Simulation summary

PET-MAD-S 1.6+D3(BJ) (machine-learned potential) predicts that ordered InAs0.125P0.25Sb0.625 in Cm has a bulk modulus of 50 GPa.
HISS predicts that a (100)-oriented surface of ordered GaP0.4As0.4Sb0.2 in C2 (13.4 Å film) has a calculated smallest direct gap of 1.685 eV.
CAM-B3LYP gives Zn incorporated on the Au sublattice (Zn_Au) in LaAuO3 in P21/m (1 in 6) a calculated gap between filled and empty levels of 3.884 eV, a net spin moment of the cell of 1 μB and a largest spin moment on one atom of 0.256 μB.
GGA-PBEsol predicts that a (100)-oriented surface of HfTa2N in P4/nmm (4.9 Å film) has a density of states within about 0.2 eV of the Fermi level of 0.692 states/eV per atom.
vdW-DF2 gives Sb substituting for Sn in SrCaPd4Sn2 in P-6m2 (1 in 8) a density of states within about 0.4 eV of the Fermi level of 0.502 states/eV per atom.
DFT-LDA predicts that AuAg4 in I4/mmm (remark: doubtful: it includes the strain energy of another functional's geometry) has a formation energy of 0.00 eV per atom.
r²SCAN gives a (100)-oriented surface of Au4Ag5In in C2/m (21.7 Å film) (remark: doubtful: the k-mesh, or the interpolation on it, may be too coarse) a work function of 4.40 eV.
DD-r2SCANH predicts that B-type yttrium(III) oxide has a calculated widest gap near the Fermi level of 6.523 eV and a calculated gap between filled and empty levels of 6.523 eV. In experiments on Y2O3 (Ia-3), the band gap is 5.7 eV.
GGA-PBEsol predicts that a (11-20)-oriented surface of MgZnGa in P-6m2 (6.5 Å film) has a surface energy of 0.90 J/m².
r²SCAN predicts that CdHg2S2Se in Cmc21 has a volume of 26.9 Å³ per atom.
DFT-LDA predicts that a (010)-oriented surface of BaAgF6 in C2/m (7.7 Å film) (remark: doubtful) has a work function of 7.76 eV.
GGA-PBEsol predicts that the (110) surface of Nb2MoNi in P4/mmm (6.8 Å film) has a work function of 4.63 eV.
r²SCAN gives ordered LaPd2Zn1.5Hg0.5 in C222 a mean distance from Hg to its 8 nearest neighbours of 2.830 Å.
HSE gives a (110)-oriented surface of TaW2Mo in F-43m (9.0 Å film) (remark: doubtful) a density of states within about 0.2 eV of the Fermi level of 0.514 states/eV per atom.
r²SCAN predicts that Ag incorporated on the Au sublattice (Ag_Au) in Au2Cu3 in P4/m (1 in 12) has a substitution energy of 0.32 eV.
rMS-RPBEl gives substitutional Re on the Sn site in fluorite-type PtSn2 (1 of 16 replaced) a density of states within about 0.4 eV of the Fermi level of 0.440 states/eV per atom, a spin polarisation near the Fermi level of 0.36 %, a net spin moment of the cell of 1.452 μB and a largest spin moment on one atom of 1.106 μB.